DFT (LDA) run on ZrS2 (zirconium disulfide), nanosheet, two layers, parallel, S over a deeper S finished: valence band maximum below the vacuum level = 6.45 eV
r²SCAN+D3(BJ) run on PbI2 (lead iodide), nanosheet, two layers, turned 180°, I over a deeper I finished: valence band maximum below the vacuum level = 6.51 eV
DFT-PBE run on Bi2GeTe4, nanosheet, two layers, turned 180°, Te over a deeper Te (remark: doubtful) finished: valence band maximum below the vacuum level = 4.64 eV
DFT-r2SCAN run on InGaSSe, sheet, two layers, parallel, Se over a hollow (remark: doubtful) finished: valence band maximum below the vacuum level = 6.46 eV
PBE+D3(BJ) run on PtSeTe, sheet (remark: doubtful) finished: valence band maximum below the vacuum level = 5.55 eV
DFT-PBE run on In2SeTe, nanosheet, two layers, turned 180°, Se over In (remark: doubtful) finished: valence band maximum below the vacuum level = 5.08 eV
r²SCAN+rVV10 run on MoTe2 (molybdenum ditelluride), nanosheet finished: valence band maximum below the vacuum level = 5.08 eV
DFT (LDA) run on HfSe2 (hafnium diselenide), nanosheet, two layers, turned 180°, Se over a hollow finished: valence band maximum below the vacuum level = 6.37 eV